Calculated properties

Crystal  Symmetry  Case  Method  Result  experimental value
Ba3 Si1 Te5  Pna2_1  -  r2SCAN meta-GGA  ΔH_f -1.43 eV/atom  -
ordered In0.5Ga0.5As  F-43m  -  HSE06 hybrid DFT  theoretical band-gap energy 0.42 eV  In0.5Ga0.5As (alloy, F-43m): band gap 0.75 eV
Cu3 Hg2 Pd2  Cmcm  (010) surface  r2SCAN meta-GGA  vacuum work function 4.22 eV  -
Fe2CoGe  F-43m  (331) surface  r2SCAN meta-GGA  γ_surf 1.99 J m-2  -
As1 S2 Sb2  C2/m  (20-1) surface  HSE06, as a correction to r2SCAN+rVV10  IP (HSE06) 4.19 eV; depth of the HSE06 conduction band edge below the vacuum level at the most stable surface 3.82 eV  -
Ag1 Sb2 Y1  P4/nmm  -  r2SCAN meta-GGA  shear modulus 32 GPa; Young modulus 84 GPa  -
Fe4 O11 Sr4  Cmmm  -  r2SCAN+U  mass density 5.37 g/cm³; signed distance to the hull of all other phases (positive above) -9 meV per atom  -
MgB12H12  R3  -  HSE06 hybrid DFT  theoretical minimum direct energy gap 6.24 eV  -
Bi3 O5 Ti10  C2/m  -  r2SCAN meta-GGA  mean atomic volume 16.3 A^3/atom  -
Ga7 Ir3 Nb20  Pm  -  r2SCAN meta-GGA  magnetization M 0.00 Bohr magnetons per atom  -
F23 In1 K8 Mg7 O1  P4mm  (001) surface  r2SCAN+rVV10  γ_surf 0.71 J m-2  -
Cu4 Nb3 Rh11  Cmmm  -  r2SCAN meta-GGA  incompressibility 238 GPa  -